## La4Fe2AlGaC2 (I4/mmm)
rMS-RPBEl results
calculated band-gap energy: 0.0 eV

## Tl2SeI4 (I4/mmm), (101) surface, 5.9 Å film
HISS results
calculated band-gap energy: 2.7 eV